HSE06 predicts that Mg2 Se2 Te5 Zn5 (No. 160) has a theoretical direct band gap of 1.535 eV.
optPBE-vdW predicts that Ba2 N1 Sb1 Sr1 (No. 123) (remark: without LO-TO splitting) has a highest optical phonon frequency at Γ of 136 cm⁻¹.
r2SCAN gives ordered Cs0.5Rb1.5TlAgTe2 (No. 6) (fixed CsRb3Tl2In2Te4 cell) a wavenumber of the lowest-lying optical phonon at the Brillouin zone centre (negative if imaginary) of 13.25 cm⁻¹.
HSE06 gives Sn2C3Si3 (R3m) a ΔHf of 1.2 eV/atom.
r2SCAN gives Ba1 Ir1 O6 Sn1 (No. 149) (fixed BaIrGeO6 cell) a wavenumber of the lowest-lying optical phonon at the Brillouin zone centre (negative if imaginary) of 92.12 cm⁻¹.
PBEsol predicts that Ag1 K2 O2 Rb3 Te1 (No. 115) has an average electron effective mass of 0.52 m₀.
r²SCAN+rVV10 predicts that Mo1 Nb1 Ti1 Zn1 (No. 99) (-3% uniaxial deformation along [001], cell otherwise fixed) has a DOS within ~0.2 eV of EF of 0.759 states/eV per atom, a mean Fermi velocity ⟨vF⟩ of 3.073 10⁵ m/s, a ΔE vs. the undeformed cell of 10.88 meV/atom and a uniaxial stress (tension positive) of -7.814 GPa.
HISS gives Ga1 S1 Se1 (No. 53) a theoretical direct band gap of 3.376 eV.